monoclinic HfO2, Mg substitutional on Hf (Mg_Hf), spin magnetic moments of 1 and 0 μB in charge states -1 and -2, respectively by r2SCAN meta-GGA (remark: one charge is never the lowest (negative U); the host also self-traps holes; such energies were too low in their lab check) => vertical optical ionization energy, hole to the valence band, initial charge state -1 1.37 eV